Computed values

Task: estimate the derived from displacements and Berry phases for the dielectric response (r2SCAN) result for VNbTiO6 [#12].
Answer: mean frequency of the polar vibrations 280 cm⁻¹

Task: estimate the derived from displacements and Berry phases for the dielectric response (r2SCAN+U) result for TiCuGdLaO6 [#4].
Answer: mean frequency of the polar vibrations 157 cm⁻¹